| crystal | space group | system | functional | result |
|---|---|---|---|---|
| rock-salt cadmium monoxide | - | neutral Cd vacancy (V_{Cd}), 32-atom cell | PBE | total spin moment per cell 2.075 Bohr magnetons; maximum local spin moment 0.136 Bohr magnetons |
| Ge2 Pd1 Pt3 Si2 | Pm | - | PBEsol | near-Fermi-level density of states (DOS, window half-width ≈ 0.4 eV) 0.259 states/eV per atom; Pt2GeSi–Pd2GeSi mixing energy (Pmn21 endmembers as reference) -11.76 meV per atom |